## hexagonal Li₅BCH₂ (space group P6̄m2, hexagonal)
r²SCAN, from the Fermi surface results
average unscreened plasma frequency: 4.01 eV

## orthorhombic NaAg₂Sb (space group Cmcm, orthorhombic)
r²SCAN, from the Fermi surface results
average unscreened plasma frequency: 3.76 eV